| compound | space group | system | functional | remark | result |
|---|---|---|---|---|---|
| MnOF⁺ formation from gas-phase MnOF2 (e⁻ + MnOF2 → MnOF⁺ + F + 2e⁻) | - | - | B2GP-PLYP-D3(BJ)//ωB97X-D3(BJ) | not checked against measurements; spin-contaminated | thermochemical onset at 0 K 14.10 eV |
| H interstitial in an amorphous In-Zn mixed oxide (In:Zn = 1:1 by moles of metal) | - | 162-atom sample no. 7 | DD-PBE0 + transition-state theory with r²SCAN prefactors | a learned potential made the glass; the activation energy is too high, to judge by measurements | log10 of the defect diffusion coefficient in cm²/s for charge state +1 at 100 °C -16.9; log10 of the defect diffusion coefficient in cm²/s for charge state +1 at 200 °C -13.6; log10 of the defect diffusion coefficient in cm²/s for charge state +1 at 300 °C -11.5; log10 of the defect diffusion coefficient in cm²/s for charge state +1 at 400 °C -10.0 |
| adlayer of dmap on Al/Ni-terminated NiAl(110) | - | 1.64 nm² cell, dmap: 1-dimethylamino-2-propoxide | rev-vdW-DF2 | not checked against measurements | average formation energy ΔE_form per adsorbed species at 0.6 adsorbates/nm², with gaseous CH4, H2O, NH3 and H2 as references 2.90 eV; average formation energy ΔE_form per adsorbed species at 1.2 adsorbates/nm², with gaseous CH4, H2O, NH3 and H2 as references 3.07 eV; average formation energy ΔE_form per adsorbed species at 1.8 adsorbates/nm², with gaseous CH4, H2O, NH3 and H2 as references 3.12 eV; average formation energy ΔE_form per adsorbed species at 2.4 adsorbates/nm², with gaseous CH4, H2O, NH3 and H2 as references 3.33 eV; average formation energy ΔE_form per adsorbed species at 3.0 adsorbates/nm², with gaseous CH4, H2O, NH3 and H2 as references 3.49 eV; average formation energy ΔE_form per adsorbed species at 4.3 adsorbates/nm², with gaseous CH4, H2O, NH3 and H2 as references 3.76 eV |
| alpha-Al2O3 | R-3c | interstitial Ag | DFT-r2SCAN | the spin is unsure; a lower state may be missing; the guest may have taken a host atom's site | unpaired-spin count for q = +4 1; unpaired-spin count for q = +3 2; unpaired-spin count for q = +2 1; unpaired-spin count for q = +1 0.0; local magnetic moment on the Ag atom in charge state +4, within its PAW sphere 0.32 μ_B; local magnetic moment on the Ag atom in charge state +3, within its PAW sphere 0.77 μ_B |
| gaseous PO2I⁻ | - | doublet, anion of: iododioxophosphorus | ωB97X-D3(BJ) | - | Hirshfeld charge q(P) 0.24 e; Hirshfeld charge on each O atom -0.44 e; Hirshfeld charge q(I) -0.35 e; Hirshfeld spin population on the P atom 0.44; Hirshfeld spin population on each O atom 0.14; Hirshfeld spin population on the I atom 0.29 |
| atomistic model 4 of SiO2 on the basal planes of 4H-SiC | - | C atom (bonded to 1 N at 1.52 Å and 3 Si at 1.96 to 1.99 Å; bonded to the added N; 1.3 Å into the 4H-SiC from the interface at the Si face (0001) of 4H-SiC) at a C dangling bond (backed by three C, a C on a Si site of the top layer) with N in place of the C (charge +1; spin moment 1 μB; 1.1 Å into the 4H-SiC from the interface at the Si face (0001) of 4H-SiC) in a stack | HSE06 ΔSCF | atoms' shifts narrowly missed their lab check; one small model of the interface; the mean of any spin-split line | C 1s binding energy minus its average over interior sites of the 4H-SiC without the defect 2.35 eV |
| amorphous SiOCN with 11 at.% H (Si40O40N18C10H14 model) | - | reaction Si-C + HF → Si-F + H-C of one molecule with one Si-C bond, at one 1.98 Å bond picked for a low product, with the attacked Si bonded to 3 O and 1 C, and the leaving C to 2 H and 2 Si at angles of 101°, 102° and 140° to the bond | r²SCAN+rVV10 | not checked against measurements; the glass is a bond-switching model | energy of the pre-reaction complex relative to the gas-phase molecule and the bare glass -0.53 eV |
| the gas-phase ion-pair formation e⁻ + Mo(SiMe3)F5 → Mo(SiMe3)F4⁺ (rearranged) + F⁻ + e⁻ | - | - | B2GP-PLYP-D3(BJ)//ωB97X-D3(BJ) | not checked against measurements; the neutral has a lower form | thermochemical onset at 0 K 7.10 eV |
| Ga-doped rutile TiO2 with 2 Ga replacing Ti and 1 O vacancy per 8 formula units | - | lowest arrangement found, (110) film clamped to the lattice of SnO2, space group P1, the ideal rutile cell's axes a ≤ b | DFT-PBEsol | the same calculation in r2SCAN+rVV10 missed its lab check; for one orientation of the dopants; the cell is polar, so this may be a frozen ferroelectric's response; r2SCAN+rVV10 missed a lab check of how strain shifts anatase's soft mode; undoped rutile TiO2 comes out much too soft | a-axis soft-mode frequency 113 cm-1; soft-mode frequency (E ∥ b) 79 cm-1; soft-mode frequency (E ∥ c) 79 cm-1; soft-mode fraction of the ionic dielectric tensor component ε_ion,aa 0.15; proportion of the ionic dielectric response along b arising from the soft phonon 0.10; relative weight of the soft mode in the phonon part of the permittivity (E ∥ c) 0.12 |
| pseudomorphic Ta on Fe(100) | - | - | RPBE | the same calculation in r2SCAN+rVV10 missed its lab check on wetting | film growth energy per atom for ML 1 with unstrained bulk metal as the reference (negative sign = wetting) 0.19 eV; layer 2 addition energy per atom, relative to the equilibrium bulk metal 0.09 eV; layer 3 addition energy per atom, relative to the equilibrium bulk metal 0.17 eV; γ(1 ML/substrate) − γ(bare substrate), with μ_metal = E_bulk 0.38 J/m²; binding energy per atom of the first monolayer relative to free atoms (positive = bound) 7.28 eV; energy per film atom to move the first monolayer from on top of the substrate to just below its top layer -0.08 eV |
| bare Rh(111) | - | MoCl5 adsorbed, 0.99 nm² cell | RPBE//r²SCAN+rVV10 | not checked against measurements; its electronic state is in doubt; r2SCAN+rVV10's magnetism here may be an artefact | molecular ΔE_ads (negative for binding) -2.07 eV |
| As2Se3 | C2/m | point defect Ru_i | r²SCAN+rVV10 | the guest may have taken a host atom's site | ruthenium Bader net charge at a total defect charge of +3 0.52 e |
| the gas-phase ligand exchange WCl6 + AlI3 → WCl5I + AlClI2 | - | - | transition-state theory with Eckart tunneling on ωB97M-V//ωB97X-D3(BJ) | not checked against measurements | log10 of the per-collision reaction probability at 100 °C in the high-pressure limit -7.3; log10 of the per-collision reaction probability at 200 °C in the high-pressure limit -7.0; log10 of the per-collision reaction probability at 300 °C in the high-pressure limit -6.8; log10 of the per-collision reaction probability at 400 °C in the high-pressure limit -6.6 |
| the gas-phase dissociative electron attachment e⁻ + C2F4 → CF2⁻ + CF2 | - | parent molecule: tetrafluoroethylene | CCSD(T)//ωB97X-D3(BJ) | not checked against measurements | thermochemical onset at 0 K 2.68 eV |
| Nb | Im-3m | free-standing 1.88 nm thick (110) film, 8 atomic layers, 300 K, current along [001] | RPBE on rescaled r²SCAN geometries | not checked against measurements | Sharvin conductance per unit width with E_F shifted by -0.2 eV 44.7 G₀/nm; Sharvin conductance per unit width with E_F shifted by -0.1 eV 40.9 G₀/nm; Sharvin conductance per unit width with E_F shifted by +0.1 eV 38.5 G₀/nm; Sharvin conductance per unit width with E_F shifted by +0.2 eV 35.8 G₀/nm |
| In-Ga-Zn oxide (amorphous, 4:2:3 metal atomic ratio) | - | O atom (bonded to 4 In; 3.88 Å from the defect) at an O vacancy holding two H (charge +2; as one H on metal and a hydroxyl; the missing O was bonded to 4 In; nearest metals In at 2.1 Å, In at 2.3 Å, In at 2.6 Å, In at 2.6 Å and In at 3.3 Å) | HSE06 on r²SCAN geometries | such values missed their lab check; a learned potential made the glass | ¹⁷O quadrupole coupling C_Q (eQV_zz/h) 3.41 MHz |
| SeZn | F-43m | full screw dislocation, Burgers vector 1/2⟨110⟩, line along ⟨110⟩, core structure: shuffle set, in the middle of a six-membered ring, dipole array with cores 20 Å apart | dielectric-dependent r²SCAN hybrid on r²SCAN geometries | the same calculation in r2SCAN missed its lab check | E_core − E_core(lowest structure in r2SCAN) 0.000 eV/Å |
| polar orthorhombic (Pca21) Hf0.5Zr0.5O2 with Ce on 6.25% of the cation sites | - | clamped to the polar phase's (111) plane at -3% biaxial strain, in its own lowest orientation, one quasi-random Hf15Zr15Ce2O64 cell | DFT-r2SCAN | not checked against measurements | film energy relative to the polar orthorhombic phase (Pca2_1) film -0.7 meV per formula unit |
| Co(0001), with a full layer of H in fcc hollows | - | band of the in-plane vibration of H bonded to three Co (the 4th highest in wavenumber of 4 such; 6 modes per cell), 0.8 nm² cell | rev-vdW-DF2 | such values missed their lab check in r2SCAN+rVV10 | intensity-weighted band center in the harmonic approximation 909 cm-1 |
| Ni on N's site in free-standing monolayer h-BN | - | - | rev-vdW-DF2 | - | equilibrium charge state at midgap 0.00 e |
| the reaction H2* → 2 H* on Ir(111) precovered with 2.9 CH2CHCH2 per nm² | - | 1.03 nm² cell | r²SCAN+rVV10//rev-vdW-DF2 | the same calculation in rev-vdW-DF2 missed its lab check on clean surfaces' barriers; the saddle is mainly another motion than the bond's breaking | transition-state energy relative to the adsorbed reactant 0.08 eV; activation energy of the reverse reaction from the separately adsorbed products 1.31 eV; apparent activation energy relative to the gas-phase reactant -0.03 eV |
| polar orthorhombic (Pca21) ZrO2 with Sn on 3.12% of the cation sites | - | stress-free, one quasi-random Zr31SnO64 cell, uniform polarization reversal through the tetragonal structure | HSE06 on r²SCAN+rVV10 geometries | - | calculated band gap (at the transition state) 5.6 eV |
| gas-phase reaction GaMe2Cl + HF → GaMe2F + HCl | - | - | r²SCAN-D4//PBE0-D3(BJ) | - | 298 K reaction enthalpy 23.0 kJ/mol |
| In-Ga-Zn oxide (amorphous, 5:1:3 metal atomic ratio) | - | O atom (bonded to 1 In, 1 Ga and 2 Zn; 2.75 Å from the defect) at interstitial H (charge +1; as a hydroxyl; nearest metals In at 2.3 Å, In at 2.5 Å, In at 2.6 Å, Ga at 2.6 Å and In at 3.2 Å) | DFT-r2SCAN | not checked against measurements; a learned potential made the glass; without the cell's charged background, about 0.2 eV higher per unit of positive charge; with the core hole its sign may differ | initial-state O 1s core-level shift (CLS) from the mean O binding energy in the defect-free film 0.32 eV; initial-state contribution to the O 1s binding energy shift, referenced to the same atom with no defect present 0.06 eV |
| NbNiP | Pnma | r2SCAN structure, axes b < a < c | DFT-r2SCAN | - | (ρ₀λ)_a, constant mean free path 41.9 ×10⁻¹⁶ Ω m²; ρ₀λ product along b (constant mean free path approximation) 44.1 ×10⁻¹⁶ Ω m²; product of bulk resistivity and electron mean free path for current along c, with constant mean free path 37.6 ×10⁻¹⁶ Ω m²; resistivity times electron mean free path (same λ for all states, from the directional mean of the conductivity) 41.0 ×10⁻¹⁶ Ω m² |
| amorphous phase of InGaZnO4 (270 K/ps quench) | - | O atom (bonded to 2 In and 1 Ga at 1.84 to 2.21 Å), defect-free, quenched sample 2 | LAK on r²SCAN geometries | such values missed their lab check; a learned potential made the glass | ¹⁷O quadrupole coupling C_Q (eQV_zz/h) 3.01 MHz |
| AsNb | I41md | unsupported (001) film with a thickness of 1.18 nm, made, 8 atomic layers, unlike faces with the top one Nb-terminated, with 8.3 O atoms/nm² adsorbed in an ordered layer on the top face | DFT-r2SCAN | - | perpendicular offset Δz of O above the highest-lying atom of the film 1.01 Å; smallest O adatom–Nb nearest-neighbour separation 2.01 Å |
| B2Mo3 | P4/mbm | - | RPBE//rev-vdW-DF2 | not checked against measurements | enthalpy of formation at 298 K (harmonic approximation) -0.396 eV atom⁻¹ |
| bare Pnma-NiSi(010) (shortest cell edge along b) | - | C atom (in CH3; bonded to 3 H, and to Si of the surface) of reacted AlMe2(OiPr) (split into C4H10AlO (on Ni and Si) and CH3 (on Si)), coverage 0.44 per nm² | r²SCAN on r²SCAN+rVV10 geometries | the thin slab distorts; the surface is metastable, as it has a lower form; other products may be lower | Bader atomic charge q(C) in the electronic ground state -0.68 e; Bader charge on C in the core-hole state, including the charge of the hole -1.40 e; Bader electrons gained by the adsorbate upon core-hole creation (overestimates the charge transfer) 0.42 |
| Cl-terminated Si(100)-(2×1), one Cl per surface dimer atom | - | reaction Cl* + MoO2Cl2 → MoO2Cl3* (bound by one of its O in the place of that Cl), 1.18 nm² cell, gas at 10 Pa | transition-state theory on rev-vdW-DF2//r²SCAN+rVV10 | this method missed its lab check on sticking probabilities; with estimated vibrations | log10(k/s⁻¹) from the adsorbed state at 250 °C 6.1 |
| tetragonal PbTiO3(001) thin film (space group P4mm) with platinum (001) top and bottom electrodes shorted together | - | 17 cation planes thick, ending in TiO2, fcc Pt strained to fit the film, abrupt single-domain model, with Hf in place of all the outermost cations at its top interface, at the bottom electrode | PBEsol on r²SCAN+rVV10 geometries | the same calculation in r2SCAN+rVV10 missed its lab check; a band edge may be pinned at the Fermi level; includes any change in the interface's bonding | switching-induced shift of the electron injection barrier (P away from minus toward the electrode) 0.55 eV |
| (111)-oriented polar orthorhombic Hf0.5Zr0.5O2 (space group Pca2_1) between short-circuited (0001)-oriented ruthenium electrodes | - | 6 cation planes thick, ordered alloy, hcp Ru strained to fit the film, abrupt single-domain model, polarization counted from cubic fluorite, with 1/2 O added for each outermost cation at its top interface, polarized toward the top interface | RPBE on r²SCAN+rVV10 geometries | not checked against measurements | change in the top electron barrier on going from the stoichiometric to the off-stoichiometric interface 0.38 eV |